RbCu3Te2 (C2/m)
functional: HSE
computed Eg: 1.15 eV

Br1 Sc1 Se1 (No. 59)
functional: HSE06+D3
net spin moment: 0.00 μ_B/atom

Ti2O3 (Immm)
functional: r2SCAN+rVV10
minimum plasma energy over polarizations: 3.44 eV
solar absorptance of a flat surface: 44 %
localized surface plasmon resonance quality factor −ε1/ε2 at 633 nm: 0.08
optical reflectivity at a wavelength of 633 nm: 51 %
reflectance difference between polarizations at 633 nm: 70 points
luminous transmittance in daylight (10 nm film): 53 %

Li1 O4 Rb1 W1 (No. 82)
functional: an optimally tuned hybrid (PBE-based)
optimally tuned short-range exact-exchange fraction: 31.0 %
quadratic spread of the Wannier function used to tune the functional: 3.12 Å²

Br3 Ir1 Th1 Y2 (No. 11)
functional: GGA-PBEsol
E_f: -1.36 eV atom⁻¹

Ag1 As1 Mo1 O6 (No. 29)
functional: r2SCANh
average volume per atom: 13.7 Å³/atom

Rb2Cu2GeS4 (C222)
functional: r²SCAN
minimum vertical gap Eg,dir of the model's initial r²SCAN bands: 1.09 eV

LiTmCuF6 (P312)
functional: r²SCAN
volumetric mass density: 5.50 g/cc
energy above the convex hull of competing phases: 59 meV/atom

Cu1 Th1 Tl1 (No. 186)
functional: GGA-PBEsol
logarithmic average phonon frequency ω_log: 9.3 meV
λ × mean-squared phonon energy: 34 meV²

Be2 Br2 I4 Zn1 (No. 122)
functional: r2SCAN+rVV10
net spin moment: 0.00 μ_B/atom

BaSbTe3F (P4/nmm)
functional: r2SCAN+rVV10
transparency bandwidth above the lowest plasmon energy: 0.00 eV
width of the hyperbolic energy window: 1.98 eV
chroma C*: 2
L*: 86
a* (redness/greenness): 0.00
CIELAB b*: 2

ThNb2Si2C (P4/mmm)
functional: GGA-PBE
E_f: -0.63 eV atom⁻¹

Cu1 Dy2 P2 (No. 194)
functional: r²SCAN
volumetric mass density: 7.77 g/cc
energy above the convex hull of competing phases: 39 meV/atom
density of states at the Fermi energy: 0.29 per eV per atom

H2 S3 Y3 (No. 139)
functional: r2SCAN+rVV10, from the optical spectrum
Drude plasma energy ħω_p: 3.02 eV

F6 Rb1 Sb1 (No. 148)
functional: r²SCAN
volumetric mass density: 4.14 g/cc
energy above the convex hull of competing phases: -272 meV/atom
cohesive energy Ec: 3.86 eV atom⁻¹

Br4 O1 W1 (No. 79)
functional: HSE06 with spin-orbit coupling
linear spin-splitting coefficient at the valence band maximum (HSE06): 0.11 eV Å
overall single-axis fraction of the CBM spin texture (HSE06): 50 %
Eg^dir − Eg (HSE06+SOC): 0.00 eV
overall weight of one spin axis in the VB-edge spin texture with the HSE06 hybrid functional: 65 %
HSE06 VBM valley splitting: 0.000 meV

O1 W1 (No. 221)
functional: r²SCAN
remark: the magnetic order is undecided
net spin moment: 0.00 μ_B/atom

Ba1 Mg4 Sb2 Te2 (No. 166)
functional: r²SCAN
mh* along the heaviest direction: 1.64 m_e
valence-band DOS effective mass: 1.58 m_e
splitting between the top two valence bands at the VBM: 0.02 eV
minimum VB1–VB2 splitting over states near the VBM: 0.00 eV

Ge7 Ir2 La1 (No. 65)
functional: r²SCAN
volumetric mass density: 8.56 g/cc
energy above the convex hull of competing phases: 105 meV/atom
cohesive energy Ec: 4.90 eV atom⁻¹
density of states at the Fermi energy: 0.26 per eV per atom

Ti2AuN (P63/mmc)
functional: GGA-PBEsol
line resistivity at 8 nm linewidth and 300 K (square cross-section): 46.7 uOhm cm

LiCaGe (Pnma)
functional: r²SCAN
average volume per atom: 21.5 Å³/atom

B4 Ta1 Ti2 (No. 44)
functional: r²SCAN
electrical resistivity at 300 K: 10.5 uOhm cm

F4 I1 Na1 (No. 140)
functional: DD-r2SCANH with spin-orbit coupling
computed Eg: 6.55 eV

Al6 Au2 Pt1 (No. 164)
functional: r²SCAN
E_f: -0.65 eV atom⁻¹